Computed values

[PBEsol + harmonic transition-state theory on rescaled r²SCAN geometries and vibrations] Al3Ru2 [I4/mmm], interstitial S diffusion, in the fastest direction, within the (001) plane (remark: not checked against measurements; most of the impurity would be trapped at vacancies, so a measured diffusivity would be lower): base-10 logarithm of the diffusivity D (m²/s) at 100 °C = -36.5, base-10 logarithm of the diffusivity D (m²/s) at 400 °C = -23.1, base-10 logarithm of the diffusivity D (m²/s) at 800 °C = -16.9, diffusion activation energy Q (from the slope of the Arrhenius plot at 400 °C) = 2.23 eV, log10 of the diffusion pre-exponential factor D0 (m²/s) at 400 °C = -6.4
[RPBE + harmonic transition-state theory on rescaled r²SCAN geometries and vibrations] one additional N atom incorporated in an amorphous Ru72B28 matrix, mean over cells, no tunneling (remark: not checked against measurements; a most stable site has a host atom moved to another place, and a lower one may have been missed; an unconverged hop may be higher; for H in metallic glasses such barriers are mostly above the measured ones; a learned potential made the glass; may be off by several orders of magnitude): lg(D/(m²·s⁻¹)) at 25 °C = -32.1, lg(D/(m²·s⁻¹)) at 100 °C = -27.0, lg(D/(m²·s⁻¹)) at 400 °C = -17.9